| compound | space group | system | method | remark | substitution energy [eV] |
|---|---|---|---|---|---|
| orthorhombic Ba2CuO3 | Immm | nitrogen on the oxygen site (next to 2 Cu), 1 in 15 | SevenNet-l3i5 (machine-learned potential) | - | 3.96 |
| rhombohedral Cs3Ag3P2 | R-3m | magnesium on the silver site, 1 in 12 | hybrid DFT (HSE06) | doubtful | 0.81 |
| tetragonal TiCoPdGa | I-4m2 | germanium on the gallium site, 1 in 8 | BEEF-vdW | doubtful: it includes the strain energy of another functional's geometry | 0.33 |
| B20 cobalt monosilicide | P213 | copper on the silicon site, 1 in 16 | PET-OMat-S (machine-learned potential) | - | 1.44 |
| fcc iron | - | gold at a substitutional site, 1 in 27 | DFT (LDA) | doubtful: it includes the strain energy of another functional's geometry | 0.32 |
| rhombohedral nickel selenide (NiSe) | R-3m | antimony on the nickel site, 1 in 14 | r2SCAN+D3(BJ) | - | 1.41 |
| rhombohedral CsLaTe2 | R-3m | sulfur on the tellurium site, 1 in 14 | DFT-PBEsol | - | -0.75 |
| wolframite-type magnesium molybdate | - | gallium on the magnesium site, 1 in 4 | MS-B86bl | doubtful: it includes the strain energy of another functional's geometry | 3.15 |
| MgCd4HgTe6 | Cm | Cl substituting for Te (site 1 of 6), 1 in 18 | hybrid DFT (HSE06) | doubtful: it includes the strain energy of another functional's geometry | 0.54 |
| hexagonal Cs2Mo3As3 | P-6m2 | germanium on the arsenic site (site 2 of 2), 1 in 12 | DFT (r2SCAN) | - | 1.23 |
| triclinic Pb8Sn2Se5Te5 | P1 | sulfur on the tellurium site (site 2 of 5), 1 in 10 | DFT (r2SCAN) | doubtful: it includes the strain energy of another functional's geometry | -0.10 |
| cubic AgCu4Sn | F-43m | indium on the tin site, 1 in 4 | MS-B86bl | doubtful: it includes the strain energy of another functional's geometry | 0.03 |
| rhombohedral Sc2PAs | R-3m | nitrogen on the phosphorus site, 1 in 13 | DFT-PBEsol | - | 0.61 |
| In3Se4 | P-43m | P substituting for Se, 1 in 16 | DFT-PBEsol | - | 0.21 |
| rhombohedral V2Ru3Fe3 | R3m | osmium on the iron site (next to 1 Fe, 7 Ru and 6 V), 1 in 12 | MACE-MPA-0 (machine-learned potential) | - | 0.97 |
| orthorhombic magnesium orthosilicate (Mg2SiO4) | Cmc21 | tantalum on the magnesium site (4-fold site), 1 in 12 | PET-OMat-S (machine-learned potential) | - | 4.76 |
| tetragonal SrNi2Si2N | I4/mmm | lanthanum on the strontium site, 1 in 5 | PET-OMAD-S (machine-learned potential) | - | -0.75 |
| rhombohedral Ca2BiSbO6 | R3 | lead on the bismuth site, 1 in 4 | DFT (r2SCAN) | - | 0.84 |
| trigonal Zr6CoSi2 | P31m | zinc on the cobalt site, 1 in 6 | DFT (r2SCAN) | - | -0.10 |
| HgS | P42/mnm | Au substituting for Hg, 1 in 16 | vdW-DF-C09 | - | 1.66 |
| Hf2ZrS4Se2 | P1 | Ti substituting for Zr, 1 in 4 | PET-OMat-S+D3(BJ) (machine-learned potential) | - | 0.91 |
| tetragonal TiNbSi2As2 | P4mm | vanadium on the titanium site, 1 in 4 | hybrid DFT (HSE06) | - | 0.64 |
| trigonal V5Mo | P-3m1 | tungsten on the vanadium site (site 1 of 3), 1 in 30 | DFT-PBEsol | - | -0.13 |
| B1 niobium carbide | - | phosphorus on the carbon site, 1 in 27 | PET-OMAD-S (machine-learned potential) | - | 0.80 |
| monoclinic Ta2Nb3Ru5 | P2/m | titanium on the tantalum site, 1 in 6 | MACE-MPA-0 (machine-learned potential) | - | -0.76 |
| cubic Mn2CoAl | F-43m | gallium on the cobalt site, 1 in 8 | r2SCAN+rVV10 | doubtful: the run may have ended in a false, metastable or unconverged electronic or spin state | 0.58 |
| monoclinic Mg2AuGa2 | C2/m | lithium on the gold site, 1 in 6 | hybrid DFT (HSE06) | doubtful: it includes the strain energy of another functional's geometry | 0.84 |
| rhombohedral PZT 50/50 (Pb2ZrTiO6) | R3m | indium on the lead site (site 2 of 2), 1 in 8 | WC | doubtful: it includes the strain energy of another functional's geometry | 1.27 |
| tetragonal AgAuGa2Se4 | I-4 | cadmium on the silver site, 1 in 5 | PET-OMat-S (machine-learned potential) | - | -0.38 |
| Au | Im-3m | Ti substituting for Au, 1 in 32 | DFT-PBEsol | doubtful | -1.13 |
| tetragonal Ti2TaSb | P42/mmc | hafnium on the tantalum site, 1 in 8 | hybrid DFT (HSE06) | - | 0.00 |
| HfTaB4 | P6/mmm | V substituting for Hf, 1 in 4 | DFT (r2SCAN) | doubtful | 1.24 |